Calculated properties

## La$_2$ScGaO$_6$ in #14
r2SCANh results
heat of formation: -3.43 eV atom⁻¹

## 1T-Li$_2$NiO$_2$
r²SCAN results
heat of formation: -1.65 eV atom⁻¹

## MnF2 in Fm-3m
r2SCAN+U+rVV10 results
heat of formation: -2.93 eV atom⁻¹
experimental value: MnF2 (P42/mnm): formation enthalpy = -189 kcal/mol (single crystal, 298 K)

## Li2MgSi in F-43m
HSE results
heat of formation: -0.27 eV atom⁻¹

## Ca$_6$CoP$_4$ in #186
r²SCAN results
heat of formation: -1.09 eV atom⁻¹

## LiPt$_2$In in #139
r²SCAN results
heat of formation: -0.69 eV atom⁻¹

## Pb2ZnF6 in Fmm2
HSE results
heat of formation: -2.41 eV atom⁻¹

## Yb$_2$Pt$_3$ in #166
r²SCAN results
heat of formation: -0.98 eV atom⁻¹